## W2MoS6, sheet, +4.8% uniaxial strain along a shortest lattice vector, other dimensions held
PET-OMat-S (machine-learned potential) results
E_strained − E_unstrained: 24.97 meV/atom
uniaxial stress (tension positive): 5.403 N/m

## SnSb2Te4, isolated sheet, in-plane strain: +1%, biaxial
MACE-MPA-0 (machine-learned potential) results
E_strained − E_unstrained: 1.161 meV/atom
average in-plane stress σ_2D (+ tensile, − compressive): 0.774 N/m

## zinc-blende CdTe in F-43m, +2.4% biaxial strain in the (001) plane, other dimensions held
WC results
E_strained − E_unstrained: 10.14 meV/atom
average of the two in-plane principal stresses (tension taken as positive): 1.927 GPa

## ordered Sn0.5Si0.5O2 in Pc, no. 7, +4.5% biaxial strain in (001), no Poisson relaxation
PBEsol results
E_strained − E_unstrained: 5.725 meV/atom
average of the two in-plane principal stresses (tension taken as positive): 1.494 GPa

## WMoSe4 in P-6m2, -2.25% uniaxial strain along [0001], other dimensions held
GFN1-xTB (tight binding) results
E_strained − E_unstrained: 2.720 meV/atom
uniaxial tensile stress (negative in compression): -2.161 GPa

## Ga3AlN4 in P3m1, +1% uniaxial strain along [0001]
PBE results
E_strained − E_unstrained: 1.143 meV/atom
uniaxial tensile stress (negative in compression): 3.312 GPa

## SnCO4 in Cc, no. 9, under biaxial strain of +1% in the (001) plane
PET-MAD-S 1.6+D3(BJ) (machine-learned potential) results
E_strained − E_unstrained: 0.844 meV/atom
average of the two in-plane principal stresses (tension taken as positive): 1.135 GPa

## NiZnInSb in P3m1, +1.5% biaxial strain in the (0001) plane
SevenNet-l3i5 (machine-learned potential) results
E_strained − E_unstrained: 3.313 meV/atom
average of the two in-plane principal stresses (tension taken as positive): 1.747 GPa